Calculated properties

formula, space group, functional, remark, result
Au2Ca5Zn, I4/mcm, r2SCAN, -, density of states at the Fermi level 0.66 per eV per atom
YbHCl, P4/nmm, r²SCAN shifted to the HSE06 gap, -, index of refraction at 589 nm for light polarized perpendicular to the c-axis 2.30; c-axis refractive index at 589 nm 2.19
AgF6LiTc, P-31c, HSE06, -, calculated E_g 3.93 eV
Gd3NCl6, P-1, r2SCAN, -, cell volume per atom 24.3 Å^3/atom
CoMn2RuN4, P1, r2SCAN, -, G-modulus 48.4 GPa; Young's modulus E 128 GPa; Poisson's ratio ν 0.32; calculated density 6.41 g/cm³; B 112 GPa; universal anisotropy factor A_U 1.6
Cu3O8Pb2SmSr2, P4/mmm, HSE06, 4f levels left out, calculated direct band gap 2.24 eV; calculated fundamental gap including spin–orbit effects 2.19 eV
GaO8Pt3, R-3m, r²SCAN+rVV10, -, "volume dependence of the magnetic moment, ∂ln m/∂ln V 0.04; B 52.9 GPa"
Cs2Er2PaS6, C2/m, r²SCAN+rVV10 shifted to the HSE06 gap, 4f levels left out, calculated blueshift of the absorption onset from the bandgap 0.03 eV; direct absorption onset at α = 10 μm⁻¹ 4.70 eV; α_direct at λ = 589 nm 3.7 per μm; limiting efficiency of a 0.5-micrometre-thick solar cell based on the direct absorption spectrum 18.5 %